First-principles data

Within rev-vdW-DF2//r2SCAN+rVV10, Al(NMe2)3 adsorbed on amorphous HfO2 with 6.7 OH per nm² (coverage 0.84 per nm², reacted: AlC6H19N3 (with H from the surface, on Hf and O)) (remark: not checked against measurements; one small patch, and a learned potential made the glass; counts from the monomer, though the vapour can be largely dimers; other products may be lower) is found to have a reactive adsorption energy from the gas (negative if exothermic) of -2.68 eV.
SiH3(NEt2) adsorbed on Ru(0001), with a quarter layer of O in hcp hollows (2×2) (coverage 0.99 per nm², reacted: split into SiC4H11N (on O and Ru) and 2 × H (on Ru), 2 Si-H bonds opened) was studied in rev-vdW-DF2 (remark: not checked against measurements; other products may be lower), where its reactive adsorption energy from the gas (negative if exothermic) equals -3.07 eV.
Within HSE06-D3//r2SCAN+rVV10, SiH$_{2}$I$_{2}$/Ge(100)-(2×1)-Cl (one Cl bonded to each dimer atom) (coverage 0.78 per nm², reacted: split into SiH2ClI (with Cl from the surface, unbound) and I (on Ge), 1 I-Si bond opened) (remark: not checked against measurements; other products may be lower) is found to have a reactive adsorption energy from the gas (negative if exothermic) of -0.92 eV.
Within ωB97M-V//r2SCAN+rVV10, HCOOH adsorbate on dimerized Si$_{0.5}$Ge$_{0.5}$(100), 2×1 reconstruction, every dimer atom carrying exactly one H (coverage 0.82 per nm², reacted: CH3O2 (with H from the surface, on Si)) (remark: not checked against measurements; one random arrangement of the alloy; other products may be lower) is found to have a reactive adsorption energy from the gas (negative if exothermic) of -1.11 eV.
In(CH3)3 adsorbate on the bare Cu(100) surface (coverage 0.99 per nm², reacted: split into InCH3 (on Cu) and 2 × CH3 (on Cu), 2 In-C bonds opened) was studied in r2SCAN+rVV10 (remark: this method missed its lab check), where its reactive adsorption energy from the gas (negative if exothermic) equals -1.85 eV.
SiHMe3 adsorbed on Mo(110), with half a layer of O in threefold hollows (2×1) (coverage 0.89 per nm², reacted: split into SiC3H9 (on O) and H (on Mo), 1 Si-H bond opened) was studied in r2SCAN+rVV10 (remark: not checked against measurements; other products may be lower), where its reactive adsorption energy from the gas (negative if exothermic) equals -1.88 eV.
Within HSE06-D3//r2SCAN+rVV10, SF6 adsorbed on Si(100)-(2×1), with one OH and one H on each dimer, and every OH on the same side of the row (coverage 0.85 per nm², reacted: split into SF4 (unbound) and 2 × F (on Si), 2 S-F bonds opened) (remark: not checked against measurements; other products may be lower) is found to have a reactive adsorption energy from the gas (negative if exothermic) of -3.69 eV.
SiH$_{2}$I$_{2}$ adsorbed on the hydroxylated anatase TiO$_{2}$ (001) surface (4.7 terminal OH nm⁻²) (coverage 0.78 per nm², reacted: split into SiH2I (on O) and I (on Ti), 1 I-Si bond opened) was studied in rev-vdW-DF2//r2SCAN+rVV10 (remark: not checked against measurements; the real surface's reconstruction is left out; other products may be lower), where its reactive adsorption energy from the gas (negative if exothermic) equals -1.00 eV.
Within r2SCAN+rVV10, HexSH adsorbed on bare Co(0001) (coverage 0.68 per nm², reacted: split into C6H13S (on Co) and H (on Co), 1 S-H bond opened) (remark: this method missed its lab check; other products may be lower) is found to have a reactive adsorption energy from the gas (negative if exothermic) of -2.91 eV.
Within r2SCAN+rVV10, acetic acid adsorbed on hydroxylated wurtzite ZnO(0001), with 5.6 bridging OH per nm² (coverage 0.92 per nm², reacted: split into C2H3O2 (on Zn) and H (on O), 1 O-H bond opened) (remark: not checked against measurements; the slab has an unscreened polarization field; other products may be lower) is found to have a reactive adsorption energy from the gas (negative if exothermic) of -2.17 eV.
Within vdW-DF2, Si$_{2}$Cl$_{6}$ on p(2×2)-O/Ir(111), 0.25 ML O in fcc hollows (coverage 0.98 per nm², reacted: split into SiCl2 (on Ir and O), SiOCl3 (with O from the surface, on Ir) and Cl (on Ir), 1 Si-Si and 1 Si-Cl bonds opened) (remark: not checked against measurements; other products may be lower) is found to have a reactive adsorption energy from the gas (negative if exothermic) of -3.59 eV.
Si$_{2}$Cl$_{6}$ adsorbed on the clean α-Al$_{2}$O$_{3}$(0001) surface (coverage 0.73 per nm², reacted: split into Si2Cl5 (on Al and O) and Cl (on Al), 2 Si-Cl bonds opened and 1 Si-Cl bond formed) was studied in RPBE-D3//r2SCAN+rVV10 (remark: not checked against measurements; other products may be lower), where its reactive adsorption energy from the gas (negative if exothermic) equals -2.81 eV.
Within HSE06-D3//r2SCAN+rVV10, XeF$_{2}$ on the (101) face of low-cristobalite SiO$_{2}$ bearing 4.9 single silanol groups per nm² (coverage 0.61 per nm², reacted: split into XeOHF (with OH from the surface, unbound) and F (on Si), 1 Xe-F bond opened) (remark: the same calculation in r2SCAN+rVV10 missed its lab check; other products may be lower) is found to have a reactive adsorption energy from the gas (negative if exothermic) of -0.81 eV.
Within RPBE-D3//r2SCAN+rVV10, SiH2(NEt2)2 adsorbed on amorphous InGaZnO4 with 6.9 OH per nm² (coverage 0.43 per nm², reacted: SiC8H23N2 (with H from the surface, on Ga and O)) (remark: not checked against measurements; one small patch, and a learned potential made the glass; the surface is metastable, as it has a lower form; other products may be lower) is found to have a reactive adsorption energy from the gas (negative if exothermic) of -2.10 eV.
CF2 adsorbed on GaN(0001), with NH2 on three in four of the top Ga atoms and NH3 on the rest (coverage 0.95 per nm², reacted: CHF2 (with H from the surface, on N)) was studied in rev-vdW-DF2//r2SCAN+rVV10 (remark: not checked against measurements; the slab has an unscreened polarization field; other products may be lower), where its reactive adsorption energy from the gas (negative if exothermic) equals -2.56 eV.
Within vdW-DF2, SiCl$_{4}$ on clean Nb(110) (coverage 0.81 per nm², reacted: split into SiCl (on Nb) and 3 × Cl (on Nb), 3 Si-Cl bonds opened) (remark: the same calculation in r2SCAN+rVV10 missed its lab check; other products may be lower) is found to have a reactive adsorption energy from the gas (negative if exothermic) of -5.62 eV.
CoCp2 adsorbed on bare AlN(10-10) (coverage 1.08 per nm², reacted: split into CoC10H8 (on Al and N) and 2 × H (on N), 3 Co-C and 2 C-H bonds opened) was studied in RPBE-D3//r2SCAN+rVV10 (remark: not checked against measurements; other products may be lower), where its reactive adsorption energy from the gas (negative if exothermic) equals -3.10 eV.
In(NMe2)3 adsorbed on hydroxylated β-Ga2O3(010), with 5.8 terminal OH and 5.8 bridging OH per nm² (coverage 0.73 per nm², reacted: InC6H20N3 (with H2 from the surface, on O)) was studied in ωB97M-V//r2SCAN+rVV10 (remark: not checked against measurements; counts from the monomer, though the vapour can be largely dimers; other products may be lower), where its reactive adsorption energy from the gas (negative if exothermic) equals -3.74 eV.
Sn(NMe2)4 adsorbed on bare W(110) (coverage 0.88 per nm², reacted: split into SnC4H12N2 (on W) and 2 × C2H6N (on W), 2 Sn-N bonds opened) was studied in rev-vdW-DF2 (remark: the same calculation in r2SCAN+rVV10 missed its lab check; other products may be lower), where its reactive adsorption energy from the gas (negative if exothermic) equals -6.09 eV.
H2S adsorbed on bare TiN(111), ending in Ti (coverage 1.08 per nm², reacted: split into S (on Ti) and 2 × H (on Ti), 2 S-H bonds opened) was studied in rev-vdW-DF2 (remark: the same calculation in r2SCAN+rVV10 missed its lab check; other products may be lower), where its reactive adsorption energy from the gas (negative if exothermic) equals -6.29 eV.
HCl adsorbed on the (10$\bar{1}$0) face of β-Si$_{3}$N$_{4}$ carrying 4.5 × 10¹⁴ cm⁻² NH$_{2}$ and 4.5 × 10¹⁴ cm⁻² NH (coverage 0.76 per nm², reacted: split into Cl (unbound) and H (on N), 1 Cl-H bond opened) was studied in r2SCAN+rVV10 (remark: not checked against measurements; other products may be lower), where its reactive adsorption energy from the gas (negative if exothermic) equals -1.52 eV.
MeSO3H adsorbed on hydroxylated monoclinic ZrO2(-111), with 4.5 bridging OH per nm² (coverage 0.75 per nm², reacted: split into CH3SO3 (on Zr) and H (on O), 1 O-H bond opened) was studied in r2SCAN+rVV10 (remark: not checked against measurements; other products may be lower), where its reactive adsorption energy from the gas (negative if exothermic) equals -2.82 eV.
Within r2SCAN+rVV10, HBr on bare tetragonal rutile SnO$_{2}$(110) (coverage 0.78 per nm², reacted: split into Br (on Sn) and H (on O), 1 Br-H bond opened) (remark: not checked against measurements; depends on the slab's thickness) is found to have a reactive adsorption energy from the gas (negative if exothermic) of -2.61 eV.